First-principles data

Mg2Ge3O8 (C2/m); r2SCAN meta-GGA; highest polar LO phonon frequency 782 cm^-1
GdInO3 (P63cm); DFT (PBEsol); highest polar LO phonon frequency 614 cm^-1
Mg6GeO8 (Fm-3m, no. 225); r2SCAN meta-GGA; highest polar LO phonon frequency 721 cm^-1
Cd2TeSe (P-4m2); r²SCAN and r²SCAN+rVV10; highest polar LO phonon frequency 191 cm^-1; vs experiment: CdSe0.5Te0.5 (alloy, wurtzite, P63mc): zone-centre LO phonon = 194 cm⁻¹ (single crystal, 300 K, CdSe-like mode, average of A1 and E1, far-infrared reflectivity)
Mg7Al22O40 (Cm); r2SCAN meta-GGA; highest polar LO phonon frequency 924 cm^-1
Cs2PtSb2 (Cmcm, no. 63); r²SCAN and r²SCAN+rVV10; highest polar LO phonon frequency 216 cm^-1
Sr3AlO4F (I4/mcm, no. 140); r2SCAN meta-GGA; highest polar LO phonon frequency 824 cm^-1
AgGaGeO4 (I-4); r2SCAN meta-GGA; highest polar LO phonon frequency 850 cm^-1
sodium yttrium pyrophosphate (P21, no. 4); r2SCAN meta-GGA; highest polar LO phonon frequency 1242 cm^-1
Li3AuS2 (Ibam, no. 72); r2SCAN meta-GGA; highest polar LO phonon frequency 428 cm^-1
TlSmMo2O8 (P4/nnc, no. 126); r2SCAN meta-GGA; highest polar LO phonon frequency 927 cm^-1
LaAgTiO4 (P4/nmm, no. 129); r2SCAN meta-GGA; highest polar LO phonon frequency 845 cm^-1
CuGaGeS4 (I-4); r2SCAN meta-GGA; highest polar LO phonon frequency 407 cm^-1
AgTa2F12 (P-1, no. 2); r²SCAN+rVV10 and HSE06; highest polar LO phonon frequency 740 cm^-1
LiSrPO4 (P61); r2SCAN meta-GGA; highest polar LO phonon frequency 1115 cm^-1
BiAlO4 (Cmmm, no. 65); r2SCAN meta-GGA; highest polar LO phonon frequency 754 cm^-1
Nd2MgIrO6 (P21/c); r²SCAN and HSE06; highest polar LO phonon frequency 709 cm^-1
lithium hydrogen selenite (P212121, no. 19); r2SCAN meta-GGA; highest polar LO phonon frequency 2966 cm^-1
NbSbF10 (P-1, no. 2); r²SCAN and r²SCAN+rVV10; highest polar LO phonon frequency 780 cm^-1
monoclinic samarium phosphate; r2SCAN meta-GGA; highest polar LO phonon frequency 1182 cm^-1
AgBiF4 (P4/mmm, no. 123); r2SCAN meta-GGA; highest polar LO phonon frequency 369 cm^-1
strontium peroxide (C2/c, no. 15); r2SCAN meta-GGA; highest polar LO phonon frequency 414 cm^-1
Hf3Ni4Bi2Sb2 (I-42m, no. 121); r2SCAN meta-GGA; highest polar LO phonon frequency 243 cm^-1
Cs3MnO3 (P-1, no. 2); PBEsol+U; highest polar LO phonon frequency 599 cm^-1
Gd3YO6 (R-3, no. 148); r²SCAN and HSE06; highest polar LO phonon frequency 614 cm^-1
epsilon-VO(PO4) (Cc); r2SCAN meta-GGA; highest polar LO phonon frequency 1202 cm^-1
KCoPO4·H2O (Pc, no. 7); r²SCAN+U and HSE06; highest polar LO phonon frequency 3535 cm^-1
AgSc(CO3)2 (C2/c); r2SCAN meta-GGA; highest polar LO phonon frequency 1641 cm^-1
B3AsO6 (C2, no. 5); r2SCAN meta-GGA; highest polar LO phonon frequency 1542 cm^-1
CaVSi4O11 (Pna21, no. 33); r²SCAN+U and HSE06; highest polar LO phonon frequency 1163 cm^-1
Y2CrVO8 (F222); r²SCAN+U and HSE06; highest polar LO phonon frequency 963 cm^-1
lanthanum oxytelluride (I4/mmm, no. 139); r2SCAN meta-GGA; highest polar LO phonon frequency 522 cm^-1